Computed values

| compound | theory | shortest interatomic distance to Rh at the top of the lowest hopping barrier [Å] | vertical distance above the clean surface's outermost atom at the saddle of the minimum-barrier hop [Å] | Bader charge at the transition state for the most favourable hop [e] | unsigned Hirshfeld spin moment of the adatom in the transition state for the easiest hop [μB] |
|---|---|---|---|---|---|
| a single Mn adatom on Rh(100) | r²SCAN+rVV10 | 2.43 | 1.98 | 0.69 | 4.66 |